Calculated properties

Q: What does PBEsol+DMFT give for ReMoS<sub>4</sub> (C2/m)?
A: The largest lasting moment of a d shell in the paramagnet is 0.054 μB, the largest instantaneous moment of a d shell is 1.731 μB and the mass enhancement of the quasiparticles is 1.046.

Q: What does PBEsol+DMFT give for Au<sub>3</sub>PdMn<sub>2</sub> (Cmmm)?
A: The largest lasting moment of a d shell in the paramagnet is 3.976 μB and the largest instantaneous moment of a d shell is 4.050 μB.

Q: What does PBEsol+DMFT give for InTi<sub>3</sub>S<sub>6</sub> (P-3m1)?
A: The largest lasting moment of a d shell in the paramagnet is 0.136 μB and the largest instantaneous moment of a d shell is 1.486 μB.

Q: What does PBEsol+DMFT give for Br substituting for Se in CsCo2Se2 (I4/mmm) (1 in 10)?
A: The largest lasting moment of a d shell in the paramagnet is 1.185 μB and the largest instantaneous moment of a d shell is 1.696 μB.

Q: What does PBEsol+DMFT give for A15 Mo3Pt (Pm-3n)?
A: The largest lasting moment of a d shell in the paramagnet is 0.122 μB and the largest instantaneous moment of a d shell is 1.779 μB.

Task: estimate the PBEsol+DMFT result for a neutral W vacancy (V<sub>W</sub>) (site 1 of 2) in W<sub>2</sub>Ta<sub>3</sub>TiN<sub>6</sub> (P3m1) (calculated in a cell of 48 atoms).
Answer: largest lasting moment of a d shell in the paramagnet 0.220 μB and largest instantaneous moment of a d shell 1.418 μB

Task: estimate the PBEsol+DMFT result for Co replacing Al (Co<sub>Al</sub>) in D03-ordered triiron aluminide (1-in-8 replacement).
Answer: largest lasting moment of a d shell in the paramagnet 2.218 μB and largest instantaneous moment of a d shell 2.539 μB

Task: estimate the PBEsol+DMFT result for Rh3CoGa4 (P4/mmm).
Answer: largest lasting moment of a d shell in the paramagnet 0.330 μB and largest instantaneous moment of a d shell 1.414 μB

Q: What does PBEsol+DMFT give for the (11-20) NiCoRhIr surface (R3m) (film 3.9 angstroms in thickness)?
A: The largest lasting moment of a d shell in the paramagnet is 1.367 μB, the largest instantaneous moment of a d shell is 1.812 μB and the mass enhancement of the quasiparticles is 2.810.

Q: What does PBEsol+DMFT give for FeZn<sub>11</sub>Mg<sub>4</sub>Se<sub>8</sub>Te<sub>8</sub> (P3m1)?
A: The largest lasting moment of a d shell in the paramagnet is 3.834 μB and the largest instantaneous moment of a d shell is 3.863 μB.

Task: estimate the PBEsol+DMFT result for Co<sub>2</sub>PtFe<sub>2</sub>Mn (P2/m).
Answer: largest lasting moment of a d shell in the paramagnet 3.693 μB and largest instantaneous moment of a d shell 3.827 μB

Task: estimate the PBEsol+DMFT result for a neutral Mo vacancy (Vac<sub>Mo</sub>) (site 1 of 2) in VMo<sub>2</sub>WTe<sub>8</sub> (P3m1) (calculated in a cell of 36 atoms).
Answer: largest lasting moment of a d shell in the paramagnet 0.784 μB and largest instantaneous moment of a d shell 2.013 μB

Q: What does PBEsol+DMFT give for the (101) AuNiBaP surface (P4/nmm) (film 3.7 angstroms in thickness)?
A: The largest lasting moment of a d shell in the paramagnet is 0.043 μB and the largest instantaneous moment of a d shell is 0.979 μB.

Q: What does PBEsol+DMFT give for NiPd<sub>2</sub>CoFe<sub>3</sub>Mn (C2/m)?
A: The largest lasting moment of a d shell in the paramagnet is 3.447 μB and the largest instantaneous moment of a d shell is 3.623 μB.

Task: estimate the PBEsol+DMFT result for the (100) NiCs<sub>2</sub>Br<sub>5</sub> surface (I4mm) (film 11.3 angstroms in thickness).
Answer: largest lasting moment of a d shell in the paramagnet 1.153 μB and largest instantaneous moment of a d shell 1.467 μB

Task: estimate the PBEsol+DMFT result for the (11-20) Al<sub>2</sub>Cu<sub>3</sub>Co<sub>2</sub> surface (R3m) (film 3.9 angstroms in thickness).
Answer: largest lasting moment of a d shell in the paramagnet 1.655 μB, largest instantaneous moment of a d shell 1.867 μB and mass enhancement of the quasiparticles 3.777